{"formula": "CoNiZn2", "sg": "P4/mmm", "xc": "r2SCAN", "states at the Fermi level per eV per atom of its element (Co 3d)": 0.67, "states at the Fermi level per eV per atom of its element (Ni 3d)": 0.41, "states at the Fermi level per eV per atom of its element (Zn 3d)": 0.015}
{"formula": "Cs2Pb(NO3)2Cl2", "sg": "I41/amd", "xc": "r2SCAN", "field gradient Vzz (Cs) [×10²¹ V/m²]": -9.09, "field gradient's asymmetry (Cs)": 0.32, "quadrupole coupling size (Cs) [MHz]": 0.754, "highest NQR line (Cs) [MHz]": 0.160, "field gradient Vzz (Pb) [×10²¹ V/m²]": 13.1, "field gradient's asymmetry (Pb)": 0.00}
{"formula": "monoclinic C8H5Br2NO4", "sg": "P21/c, #14", "xc": "r2SCAN+rVV10", "electrons per atom (filled shells, C 2p)": 2.6, "band centre from the valence band top (filled shells, C 2p) [eV]": -5.23, "electrons per atom (filled shells, H 1s)": 0.7, "band centre from the valence band top (filled shells, H 1s) [eV]": -5.53, "electrons per atom (filled shells, O 2p)": 4.4, "band centre from the valence band top (filled shells, O 2p) [eV]": -3.66}
{"formula": "monoclinic Pb2NbO2(SeO3)2Cl", "sg": "P21, #4", "xc": "HSE06", "calculated least direct gap [eV]": 3.75, "calculated band gap with spin-orbit coupling [eV]": 3.58, "calculated least direct gap with spin-orbit coupling [eV]": 3.76, "experiment": "Pb2NbO2(SeO3)2Cl (monoclinic): band gap 3.67 eV"}
{"formula": "tetragonal Na5CoO2Te", "sg": "P4/mmm, #123", "xc": "r2SCAN shifted to the HSE06 gap", "calculated onset above band gap [eV]": 0.02, "onset of direct absorption at 10 per μm [eV]": 4.12, "direct absorption at 589 nm [per μm]": 0.00, "efficiency of an ideal solar cell 0.5 μm thick by direct absorption [%]": 10.5}
{"formula": "Sc2Co2Ge", "sg": "C2/c", "xc": "r2SCAN", "log moment slope with log volume": 2.90, "hydrostatic bulk modulus [GPa]": 114}
{"formula": "SrY5Zn6", "sg": "Cmmm", "xc": "r2SCAN", "interband ε2 (3 eV)": 13, "interband ε2 (5 eV)": 4.6}
{"formula": "rhombohedral TlBe2MoF8", "sg": "R-3, #148", "xc": "r2SCAN+U", "nearest neighbours (Be–F) [Å]": 1.48, "nearest neighbours (Mo–F) [Å]": 2.07, "nearest neighbours (Tl–F) [Å]": 2.92}